Simulation summary

formula; symmetry; case; method; average volume per atom [Å³ per atom]
GeSiC3; #44; pressure: 2.5 GPa; PET-OMat-S (machine-learned potential); 10